* LiPF6 [R-3]: PBE+D3 electron effective mass 0.85 m_e
* sulfur (S) [P3<sub>2</sub>21]: LDA (remark: doubtful: it relaxed to a cell whose proportions differ from the given one's by over 8%) electron effective mass 1.01 m_e